First-principles data

At the LAK level, AlNiPt2 (P4/mmm) (remark: doubtful: it includes the strain energy of another functional's geometry) shows an energy of mixing ΔE_mix (reference states: NiPt and AlPt, both in space group P4/mmm) of -121.5 meV atom⁻¹.

At the LAK level, tetragonal Al3 Ni1 Pt4 (I4/mmm) (remark: doubtful: it includes the strain energy of another functional's geometry) shows an energy of mixing ΔE_mix (reference states: NiPt and AlPt, both in space group P4/mmm) of -78.37 meV atom⁻¹.